DFT results

Q: What does r²SCAN give for Li2SnTeO6 (space group Pnn2)?
A: The hole mass (along c) is 1.3 m_e, the hole mass (along a) is 5.2 m_e and the hole mass (along b) is 9.0 m_e.

Q: What does r2SCAN+rVV10 give for Pb₂NaCsCl₆ (space group R3)?
A: The hole mass (in the ab plane) is 0.63 m_e and the hole mass (along c) is 0.56 m_e.

Task: estimate the r²SCAN result for MnAlCm₃S₇ (space group P6₃).
Answer: hole mass (in the ab plane) 7.5 m_e and hole mass (along c) 3.2 m_e

Q: What does r2SCAN+rVV10 give for OsBrCl₄ (space group P1̄)?
A: The hole mass (at 11° from [1−10]) is 3.0 m_e, the hole mass (at 14° from [10−1]) is 6.9 m_e and the hole mass (at 17° from [111]) is 8.6 m_e.